Computed values

At the r2SCAN+SOC level, HfInTiZn (space group P4mm) (+2.4% (001) biaxial strain) shows an electronic density of states near the Fermi level (within about 0.2 eV) of 0.889 states/eV per atom, an avg. Fermi velocity v_F of 2.570 10⁵ m/s, a strain energy E_s of 5.781 meV/atom and a direction-averaged in-plane stress σ_ip (positive for tension) of 1.754 GPa.